DFT results

## PbCdTe2 (space group P3m1), at 1.5 GPa
DFT-LDA results
hole mass (harmonic mean over directions): 0.371 m_e

## Pb2ZrSnO6 (space group P4mm)
BLYP results
remark: doubtful
hole mass (harmonic mean over directions): 1.521 m_e

## TaNb2VO10 (space group Amm2)
GGA-PBEsol results
remark: doubtful
hole mass (harmonic mean over directions): 3.007 m_e

## CdZn2S3 (space group P3m1), ε_[1-100] = -3.6%, uniaxial
r²SCAN results
hole mass (harmonic mean over directions): 0.579 m_e
energy relative to the unstrained cell: 6.646 meV/atom
uniaxial stress, positive in tension: -2.622 GPa